DFT results

Crystal, System, Functional, Remark, Result
gas-phase reaction Ga(NMe2)2(OH) → Ga(NMe2)(OH) + NMe2, -, a collision-limit estimate on CCSD(T)//PBE0-D3(BJ), not checked against measurements, log10 of an upper bound on the high-pressure rate constant in s⁻¹ (200 °C) -14.9; log10 of an upper bound on the high-pressure rate constant in s⁻¹ (300 °C) -8.9; log10 of an upper bound on the high-pressure rate constant in s⁻¹ (400 °C) -4.7
a-SiO2 (4.1 OH/nm²), "reaction O-H* + HfCp2Cl2 → O-Hf(C5H5)2Cl* + HCl (HfCp2Cl2 = dichlorobis(cyclopentadienyl)hafnium), 1.45 nm² periodic slab, gas held at 10 Pa", transition-state theory on optB88-vdW//r2SCAN+rVV10, r2SCAN+rVV10 missed its lab check on sticking probabilities; a lower path may exist; one patch of a glass that a learned potential made; the slab has a lower form, log10 of the reverse rate constant in s⁻¹ (250 °C) 10.0; log10 of the reaction probability per collision (250 °C) -2.2